Task: estimate the PBEsol result for Al4 Sc1 Y5 in P4/mmm.
Answer: density of electronic states g(E) within roughly 0.2 eV on either side of the Fermi level 0.662 states/eV per atom, Hill-averaged shear modulus GH 35.93 GPa, polycrystalline Young's modulus (Hill) 90.30 GPa, second-order elastic constant C11 88.28 GPa, second-order elastic constant C12 45.50 GPa and second-order elastic constant C13 53.56 GPa